compound, symmetry, functional, energy of mixing from AgCu2AsS4 and AgCu2AsSe4 in the I-42m structure [meV/atom]
Ag2Cu4As2Se3S5, "Cm, no. 8", r²SCAN, 5.852
AgCu2AsSe2S2, "Fmm2, no. 42", MACE-MPA-0 (machine-learned potential), 1.681